Computed values

Task: estimate the HSE06 result for orthorhombic Mo11V (space group Immm, No. 71).
Answer: density of states within about 0.4 eV of the Fermi energy 0.432 states/eV per atom

Q: What does optB88-vdW give for Mg6ZnGa (space group I4/mmm) (remark: doubtful)?
A: The density of states within about 0.4 eV of the Fermi energy is 0.357 states/eV per atom.

Task: estimate the PBEsol result for neutral Pt on the Co site (Pt_Co) in tetragonal CoNi6Pt (space group P4/mmm, No. 123) (32-atom host supercell).
Answer: density of states within about 0.4 eV of the Fermi energy 1.413 states/eV per atom, spin polarisation near the Fermi level -55.67 %, total magnetic moment per cell 22.18 μ_B and maximum local spin moment 1.846 μ_B

Task: estimate the r2SCAN+rVV10+SOC result for Al substituting for Sn in Pd2AuSnSb (space group P3m1) (1 in 6).
Answer: density of states within about 0.4 eV of the Fermi energy 0.360 states/eV per atom

Task: estimate the PBEsol result for W replacing Hf (W_Hf) in tetragonal Al4HfNi2Zn (space group I4/mmm, No. 139) (on 1 of 4 sublattice sites).
Answer: density of states within about 0.4 eV of the Fermi energy 0.327 states/eV per atom

Task: estimate the rev-vdW-DF2 result for rhombohedral Mo7V (space group R-3m, No. 166).
Answer: density of states within about 0.4 eV of the Fermi energy 0.576 states/eV per atom

Task: estimate the r2SCAN result for a neutral N self-interstitial (N_i) in monoclinic CrN6Ti4V (space group C2/m, No. 12) (24-atom host supercell) (remark: doubtful: the cells may be in different spin or electronic states, so their differences needn't come from the stated change).
Answer: density of states within about 0.4 eV of the Fermi energy 0.366 states/eV per atom, spin polarisation near the Fermi level -1.77 % and total magnetic moment per cell 4.092 μ_B

Q: What does PBEsol give for cubic AlCo2Ga (space group Fm-3m, No. 225)?
A: The density of states within about 0.4 eV of the Fermi energy is 0.554 states/eV per atom.

Task: estimate the HSE06 result for hexagonal La5OSn3 (space group P63/mcm, No. 193).
Answer: density of states within about 0.4 eV of the Fermi energy 0.405 states/eV per atom

Task: estimate the PBEsol result for a neutral Sc vacancy defect (Vac_Sc) in orthorhombic Al3Cu2Hf2NiSc (space group Amm2, No. 38) (36-atom host supercell).
Answer: density of states within about 0.4 eV of the Fermi energy 0.653 states/eV per atom

Task: estimate the r2SCAN result for NiTl6 (space group P4/mmm).
Answer: density of states within about 0.4 eV of the Fermi energy 0.512 states/eV per atom

Task: estimate the r2SCAN result for CaCu4SbAs (space group Cmmm).
Answer: density of states within about 0.4 eV of the Fermi energy 0.216 states/eV per atom and ΔH_mix relative to CaCu4Sb2 (P42/mnm) and CaCu4As2 (P42/mnm) 12.69 meV/atom

Q: What does MS1 give for a neutral C vacancy defect (Va_C) (next to 6 Ta) in rhombohedral C3HfTa2V (space group R3m, No. 160) (28-atom host supercell)?
A: The density of states within about 0.4 eV of the Fermi energy is 0.487 states/eV per atom.

Task: estimate the HISS result for monoclinic La16Mg9Y2 (space group Cm, No. 8) (dopants on mutually distant sites).
Answer: density of states within about 0.4 eV of the Fermi energy 0.930 states/eV per atom

Task: estimate the r2SCAN+SOC result for neutral Zn on the Si site (Zn_Si) in tetragonal LaSiZn3 (space group I4mm, No. 107) (25-atom host supercell).
Answer: density of states within about 0.4 eV of the Fermi energy 0.339 states/eV per atom

Q: What does r2SCAN+SOC give for rhombohedral HfN2Ti (space group R-3m, No. 166)?
A: The density of states within about 0.4 eV of the Fermi energy is 0.398 states/eV per atom.

Q: What does HSE06 give for Ga replacing Ge (Ga_Ge) (site 4 of 6) in monoclinic C4Ge3 (space group Cm, No. 8) (on 1 of 18 sublattice sites)?
A: The density of states within about 0.4 eV of the Fermi energy is 0.128 states/eV per atom.

Q: What does r2SCAN+rVV10 give for Cd replacing Cu (Cd_Cu) (site 1 of 2) in monoclinic Cu2SbTe3 (space group Cc, No. 9) (on 1 of 12 sublattice sites)?
A: The density of states within about 0.4 eV of the Fermi energy is 0.454 states/eV per atom.

Task: estimate the r2SCAN result for a neutral Sb vacancy defect (Vac_Sb) (next to 1 Co and 3 Fe) in rhombohedral CoFeSb2Ti2 (space group R3m, No. 160) (24-atom host supercell).
Answer: density of states within about 0.4 eV of the Fermi energy 0.295 states/eV per atom

Q: What does HSE06 give for Cl replacing Se (Cl_Se) (site 2 of 2) in orthorhombic SSc4Se3 (space group Cmmm, No. 65) (on 1 of 12 sublattice sites)?
A: The density of states within about 0.4 eV of the Fermi energy is 0.388 states/eV per atom.

Q: What does WC give for trigonal AlGa2N2P (space group P3m1, No. 156)?
A: The density of states within about 0.4 eV of the Fermi energy is 0.084 states/eV per atom.

Q: What does N12 give for monoclinic Ge5Ni5Pt3Si3 (space group Cm, No. 8)?
A: The density of states within about 0.4 eV of the Fermi energy is 0.324 states/eV per atom.

Q: What does r2SCAN give for Hf substituting for Ca (7-fold site) in Ca5Ir3O12 (space group P-62m) (1 in 10) (remark: doubtful: the average over energy may be far from the value at the Fermi level itself, and can even change the other way)?
A: The density of states within about 0.4 eV of the Fermi energy is 0.459 states/eV per atom.

Task: estimate the HSE06 result for a neutral Y vacancy (next to 3 Hf, 12 Ni and 1 Y) in Y3HfNi8 (space group R3m) (36-atom cell).
Answer: density of states within about 0.4 eV of the Fermi energy 0.475 states/eV per atom